Q: What does harmonic transition-state theory on rev-vdW-DF2 give for *H2O → *OH + *H on Mo(110) predosed with iodine to 6.2 atoms nm⁻² (cell cross-section 1.12 nm^2) (remark: this method missed its lab check on clean surfaces' barriers; any barrier to entering the layer is left out)?
A: The common logarithm of the reaction probability per surface collision from the gas phase at 300 °C, layer blocking not included is -3.1.

Q: What does harmonic transition-state theory on optB88-vdW//rev-vdW-DF2 give for the dissociation of adsorbed Si3H8 into adsorbed SiH3SiH2SiH2 and H on the Br-covered, Si-terminated NbSi2(10-12) surface (6.5 Br nm⁻²) (cell cross-section 1.53 nm^2) (remark: the same calculation in rev-vdW-DF2 missed its lab check on clean surfaces' barriers; the surface itself rearranges; the layer rearranges into a higher form than its reference, and a lower one may exist; the barrier may be far too high, as the top wasn't joined to the reactant; getting through the layer probably has a higher barrier; no saddle, as the path falls straight to the products)?
A: The common logarithm of the reaction probability per surface collision from the gas phase at 300 °C, layer blocking not included is -6.0.

Q: What does harmonic transition-state theory on r2SCAN+rVV10//rev-vdW-DF2 give for the reaction SiH4* → SiH3* + H* on Ru(0001) precovered with 11.8 F per nm² (1.02 nm² cell) (remark: the same calculation in rev-vdW-DF2 missed its lab check on clean surfaces' barriers; the barrier may be too high, as the path starts above the reactants' lowest state; the layer rearranges into a higher form than its reference, and a lower one may exist; a lower path, on which other bonds change too, may exist; the barrier may be too low, as DFT didn't follow the whole path; any barrier to entering the layer is left out)?
A: The common logarithm of the reaction probability per surface collision from the gas phase at 300 °C, layer blocking not included is 0.0.

Task: estimate the harmonic transition-state theory on RPBE//rev-vdW-DF2 result for the reaction Ni(EtCp)2* → Ni(cyclo[C(CHCH3)CHCHCHCH])(EtCp)* + H* on Ni/Si-terminated NiSi(111) precovered with 7.8 Ni per nm² (cell cross-section 1.54 nm^2) (remark: may be too fast, as any rise to the separated fragments isn't counted).
Answer: log10 of the reactive uptake coefficient per gas-surface collision at T = 300 °C -9.9

Task: estimate the harmonic transition-state theory on rev-vdW-DF2 result for the reaction Co(CO)3(NO)* → Co(CO)3* + NO* on Co/Si-terminated CoSi(100) precovered with 12.8 H per nm² (1.17 nm² cell) (remark: this method missed its lab check on clean surfaces' barriers; the layer rearranges into a higher form than its reference, and a lower one may exist; only an estimate, as no saddle converged; may be too fast, as any rise to the separated fragments isn't counted; further bonds break past the saddle).
Answer: common logarithm of the reaction probability per surface collision from the gas phase at 300 °C, layer blocking not included -7.3

Q: What does harmonic transition-state theory on rev-vdW-DF2 give for the reaction Si3H8* → SiH3SiH2* + SiH3* on Si-terminated tetragonal MoSi2(112) precovered with 9.7 CO per nm² (1.24 nm² cell) (remark: this method missed its lab check on clean surfaces' barriers; the layer has a lower arrangement that the search missed; the surface itself rearranges; counts from the reactant's rearranged layer; may include a further rebuilding of the surface; only an estimate, as no saddle converged)?
A: The common logarithm of the reaction probability per surface collision from the gas phase at 300 °C, layer blocking not included is -23.9.

Q: What does harmonic transition-state theory on optB88-vdW//rev-vdW-DF2 give for the reaction Ni(CH2CHCH2)(Cp)* → Ni(CH2CHCH2)* + (Cp)* on Ni-terminated δ-Ni2Si(100) (axes b < a < c) precovered with 22.9 Ni per nm² (cell cross-section 1.05 nm^2) (remark: the same calculation in rev-vdW-DF2 missed its lab check on clean surfaces' barriers; the program warned about an electronic state; may be too fast, as any rise to the separated fragments isn't counted)?
A: The log10 of the reactive uptake coefficient per gas-surface collision at T = 300 °C is 0.0.

Task: estimate the harmonic transition-state theory on optB88-vdW//rev-vdW-DF2 result for the reaction Rh(acac)(cod)* → Rh(cyclo[CH2CH2CHCHCH2CHCHCH])(acac)* + H* on Rh(111) precovered with 4.5 C2H5 per nm² (1.57 nm² cell, acac: acetylacetonate, cod: 1,5-cyclooctadiene) (remark: the same calculation in rev-vdW-DF2 missed its lab check on clean surfaces' barriers; any barrier to entering the layer is left out; may be too fast, as any rise to the separated fragments isn't counted).
Answer: common logarithm of the reaction probability per surface collision from the gas phase at 300 °C, layer blocking not included -3.6

Task: estimate the harmonic transition-state theory on RPBE//rev-vdW-DF2 result for the elementary step SiHCl3* → SiHCl2* + Cl* on the EtCp-precovered (3.4 per nm²) Si-terminated CoSi2(111) surface (cell cross-section 1.49 nm^2) (remark: the layer has a lower arrangement that the search missed; the barrier may be too high, as the path starts above the reactants' lowest state; the barrier may be too low, as DFT didn't follow the whole path).
Answer: common logarithm of the reaction probability per surface collision from the gas phase at 300 °C, layer blocking not included -22.3

Q: What does harmonic transition-state theory on rev-vdW-DF2 give for the reaction SiH4* → SiH3* + H* on Si-terminated TaSi2(10-12) precovered with 7.9 CH3O per nm² (cell cross-section 1.53 nm^2) (remark: this method missed its lab check on clean surfaces' barriers; the layer has a lower arrangement that the search missed; the surface itself rearranges; counts from the reactant's rearranged layer; the top may be too high, as its layer is in a higher form than the reactant's; the search may have missed a lower arrangement of the layer; may include a further rebuilding of the surface; any barrier to entering the layer is left out)?
A: The common logarithm of the reaction probability per surface collision from the gas phase at 300 °C, layer blocking not included is -4.0.

Q: What does harmonic transition-state theory on optB88-vdW//rev-vdW-DF2 give for the reaction Ru(chd)(CO)3* → Ru(chd)(CO)2* + CO* on Al-terminated RuAl(100) precovered with 14.9 Al per nm² (1.61 nm² cell, chd: 1,3-cyclohexadiene) (remark: the same calculation in rev-vdW-DF2 missed its lab check on clean surfaces' barriers; the saddle has no imaginary mode on a rigid slab; the layer is metastable; may be too fast, as any rise to the separated fragments isn't counted)?
A: The log10 of the reactive uptake coefficient per gas-surface collision at T = 300 °C is 0.0.

Q: What does harmonic transition-state theory on rev-vdW-DF2 give for the reaction Ir(hfac)(CO)2* → Ir(CO)2* + hfac* on Ir(111) precovered with 11.2 Al per nm² (1.61 nm² cell, hfac: hexafluoroacetylacetonate) (remark: this method missed its lab check on clean surfaces' barriers; the surface itself rearranges; the search may have missed a lower arrangement of the layer; the saddle is mainly another motion than the bond's breaking; may be too fast, as any rise to the separated fragments isn't counted; further bonds break past the saddle)?
A: The log10 of the reactive uptake coefficient per gas-surface collision at T = 300 °C is 0.0.

Task: estimate the harmonic transition-state theory on RPBE//rev-vdW-DF2 result for the reaction Al(N(CH3)2)3* → Al(N(CH3)2)2* + N(CH3)2* on Al/Sc-terminated Al3Sc(111) precovered with 2.0 acac per nm² (2.03 nm² cell, acac: acetylacetonate) (remark: may be too fast, as any rise to the separated fragments isn't counted).
Answer: common logarithm of the reaction probability per surface collision from the gas phase at 300 °C, layer blocking not included -17.1

Task: estimate the harmonic transition-state theory on RPBE//rev-vdW-DF2 result for the reaction SiH2I2* → SiHI2* + H* on Si-terminated tetragonal WSi2(112) precovered with 6.4 CH per nm² (cell cross-section 1.24 nm^2) (remark: the surface itself rearranges; the layer rearranges into a higher form than its reference, and a lower one may exist; any barrier to entering the layer is left out; the saddle is mainly another motion than the bond's breaking).
Answer: common logarithm of the reaction probability per surface collision from the gas phase at 300 °C, layer blocking not included -13.7

Q: What does harmonic transition-state theory on RPBE//rev-vdW-DF2 give for the surface dissociation step SiH3OCH(CH3)2* + * → SiH2OCH(CH3)2* + H* on Si/Ti-terminated Ti5Si3(0001) (remark: the saddle has no imaginary mode on a rigid slab; the program warned about an electronic state; the barrier may be too low, as DFT didn't follow the whole path; it probably has a faster way to split; the saddle is mainly another motion than the bond's breaking)?
A: The log10 of the reactive uptake coefficient per gas-surface collision at T = 300 °C is 0.0.

Q: What does harmonic transition-state theory on r2SCAN+rVV10//rev-vdW-DF2 give for the dissociation of adsorbed IrCl(CO)3 into adsorbed Ir(CO)3 and Cl on Al/Ir-terminated IrAl(110) at a preadsorbed Ir coverage of 15.6 nm⁻² (cell cross-section 1.02 nm^2) (remark: the same calculation in rev-vdW-DF2 missed its lab check on clean surfaces' barriers; may be too fast, as any rise to the separated fragments isn't counted)?
A: The log10 of the reactive uptake coefficient per gas-surface collision at T = 300 °C is 0.0.